bare Ru(0001) surface, reaction Cl* + SiMe3* → SiMe3Cl (ligand's removal by a reducing agent's fragment; following SiMe3Cl → SiMe3* + Cl*; the grafted Si is bonded to three Ru of the surface), 1.01 nm² cell; r2SCAN+rVV10; transition-state interatomic distance of the C–Ru bond broken in the reaction, larger of two values: 4.50 Å; lower bound on the TS imaginary frequency: 156 cm⁻¹